Computed values

| Crystal | Space group | Method | Result |
|---|---|---|---|
| Hf-Pd-Zn compound Hf3PdZn2 | P4mm | r2SCAN meta-GGA | states at the Fermi level 0.51 per eV per atom |
| Nb3C2P | P63/mmc | r2SCAN meta-GGA | states at the Fermi level 0.50 per eV per atom |
| zirconium nickel phosphide Zr5Ni4P4 | I4/m | r2SCAN meta-GGA | energy of formation -1.1 eV/atom |
| Tb-Co-Ga compound Tb2Co3Ga9 | Cmcm | r2SCAN meta-GGA | mean Bader basin volume (Tb) 16.3 Å³; mean Bader basin volume (Co) 14.2 Å³; mean Bader basin volume (Ga) 15.6 Å³ |
| cesium rubidium gold arsenide Cs3RbAu2As2 | Pm | r2SCAN + SOC | r2SCAN gap with the coupling 0.94 eV |
| palladium zirconium sulfide PdZr2S4 | Cm | r2SCAN meta-GGA | bulk over shear modulus 2.40; longitudinal sound speed 4.66 km/s; transverse sound speed 2.41 km/s; mean sound speed 2.70 km/s; Debye temperature 290 K; minimum lattice thermal conductivity 0.69 W/(m K) |
| rubidium thallium chloride RbTl4Cl5 | Immm | r2SCAN+rVV10 shifted to the HSE06 gap | refractive index at 589 nm (along a) 2.05; refractive index at 589 nm (along b) 2.06; refractive index at 589 nm (along c) 2.05 |
| Y-Mg-Al compound Y2Mg3Al2 | Cmmm | r2SCAN meta-GGA | volume 24 Å³/atom |
| Mg-Pd-Au compound MgPdAu6 | Fmmm | r2SCAN meta-GGA | energy of formation -0.2 eV/atom |
| C9H8O2S | P21 | r2SCAN+rVV10 shifted to the HSE06 gap | onset of direct absorption at 1 per μm 4.35 eV; calculated onset above band gap 0.07 eV; onset of direct absorption at 10 per μm 4.45 eV; direct absorption at 589 nm 0.00 per μm; efficiency of an ideal solar cell 0.5 μm thick by direct absorption 0.0 % |
| palladium iridium fluoride PdIrF6 | P-31c | r2SCAN shifted to the HSE06 gap | refractive index at 589 nm (across c) 2.36; refractive index at 589 nm (along c) 2.61 |
| Mg-Pd-Ga compound Mg2PdGa6 | C2/m | r2SCAN meta-GGA | unscreened plasma energy of free electrons 6.55 eV; least unscreened plasma energy over polarisations 5.80 eV; lowest plasmon 14.30 eV; plasmonic quality −ε1/ε2 at 633 nm 0.62; sunlight absorbed by an opaque piece 25 %; daylight through a 10 nm film 14 % |